Simulation summary

r²SCAN gives Sc4Ga3Si (space group Pmm2) a crystal density of 4.45 g/cm³, an energy above the convex hull of competing phases of 4 meV atom⁻¹, an E_coh of 4.39 eV per atom and a N(E_F) of 0.71 per eV per atom.

r²SCAN predicts that cubic Sm₃Ni₃Sb₄ (space group #220) has a crystal density of 8.47 g/cm³, an energy above the convex hull of competing phases of 35 meV atom⁻¹ and a N(E_F) of 0.62 per eV per atom.

r2SCAN+rVV10 gives fresnoite-type Rb₂V₃O₈ a crystal density of 3.49 g/cm³, an energy above the convex hull of competing phases of -15 meV atom⁻¹ and an E_coh of 5.63 eV per atom.

r2SCAN+rVV10 predicts that MgAs2O6 (space group P-31m) has a crystal density of 5.06 g/cm³, an energy above the convex hull of competing phases of -70 meV atom⁻¹ and an E_coh of 4.62 eV per atom.

r²SCAN predicts that hexagonal Pt₃B (space group #191) has a crystal density of 14.12 g/cm³, an energy above the convex hull of competing phases of 178 meV atom⁻¹, an E_coh of 5.87 eV per atom and a N(E_F) of 0.41 per eV per atom.

r2SCAN+rVV10 gives monoclinic Ag₂CdSnSeS₃ (space group #8) a crystal density of 5.18 g/cm³, an energy above the convex hull of competing phases of 23 meV atom⁻¹ and an E_coh of 3.28 eV per atom.

In the lab, FeAl2O4 (cubic, Fd-3m) shows a density of 4.3 g/cm³ (298 K). r²SCAN predicts that tetragonal ferrous aluminate (space group #141) has a crystal density of 4.29 g/cm³, an energy above the convex hull of competing phases of 49 meV atom⁻¹ and an E_coh of 6.04 eV per atom.

r²SCAN predicts that monoclinic BaSiP₂ (space group #15) has a crystal density of 3.80 g/cm³, an energy above the convex hull of competing phases of -16 meV atom⁻¹ and an E_coh of 4.25 eV per atom.

r2SCAN0 predicts that monoclinic Cs₂₄Pr₇CrO₂₄ (space group #8) has a crystal density of 4.94 g/cm³ and an energy above the convex hull of competing phases of 85 meV atom⁻¹.

r2SCAN+rVV10 predicts that monoclinic MnSn₂Br₆ (space group #12) has a crystal density of 4.83 g/cm³, an energy above the convex hull of competing phases of 12 meV atom⁻¹ and an E_coh of 3.07 eV per atom.

r²SCAN gives CaCu5-type YCu₅ a crystal density of 7.75 g/cm³, an energy above the convex hull of competing phases of -34 meV atom⁻¹, an E_coh of 4.13 eV per atom and a N(E_F) of 0.47 per eV per atom.

r2SCAN+rVV10 gives monoclinic Sn₅Te₇ (space group #12) a crystal density of 6.34 g/cm³, an energy above the convex hull of competing phases of 42 meV atom⁻¹, an E_coh of 3.11 eV per atom and a N(E_F) of 0.36 per eV per atom.